First-principles data

HSE06 predicts that orthorhombic copper cobalt tin sulphide (Cu2CoSnS4) in Fmm2, no. 42 has a maximum local spin moment of 2.406 μ_B. PBEsol gives pyrite-type GeN2 (biaxial ε∥ = +0.5%, (001) plane) a me* of 0.50 m_e. PET-OMat-S (machine-learned potential) predicts that tetragonal VAu5As in P4/mmm, no. 123 (remark: not the ground state) has a Hill shear modulus of 21.67 GPa, a Hill-averaged Young's modulus of 60.96 GPa, an elastic stiffness constant C11 of 134.5 GPa, an elastic stiffness constant C12 of 95.05 GPa, an elastic stiffness constant C13 of 96.96 GPa and an elastic stiffness constant C33 of 132.7 GPa. HSE06+D3 gives monoclinic In3GaSe3S in Cm, no. 8 (biaxial ε∥ = +1%, (100) plane) a calculated energy gap of 1.25 eV. r2SCAN predicts that tetragonal Sc2Pd2Pb in P4/mbm, no. 127 (biaxial ε∥ = +3%, (110) plane) has an out-of-plane strain normal to (110) of -2.975 %. r2SCAN gives BaZn2As2 in P-3m1 (-1% biaxial strain in the (0001) plane) a median photon energy of the optical transitions of 3.611 eV, a strain energy per atom of 1.819 meV/atom and a mean in-plane normal stress in the tension-positive convention of -1.252 GPa. LAK gives tetragonal SrMoS4 in I41/amd, no. 141 a me* of 0.62 m_e. PBEsol gives hexagonal AuNi4In in P-6m2, no. 187 a ρ of 11.53 g cm⁻³, a mean NN distance of 2.455 Å, a unit cell dimension a of 4.243 Å, a unit-cell parameter c of 5.050 Å and a ⟨dNN⟩ (Au site, 11-fold coordination) of 2.623 Å. SevenNet-0 (machine-learned potential) predicts that tetragonal FeRh2Ag in P4/mmm, no. 123 (remark: not the ground state; doubtful: it relaxed to a cell whose proportions differ from the given one's by over 8%) has a lowest q = 0 optical phonon frequency ν_opt (minus sign if imaginary) of 93.03 cm⁻¹. r2SCAN+rVV10 predicts that rhombohedral Sc4PtAg2Ga in R-3m, no. 166 has a cell volume per atom of 18.8 Å^3/atom. SCAN+rVV10 gives HgAl4Sb4Te in R3m a calculated minimum direct band gap of 1.003 eV. HSE06 predicts that TiFe6Ge4Si2 in P6/mmm (-1.5% uniaxial strain along [1-100]) has a calculated energy gap of 0.00 eV.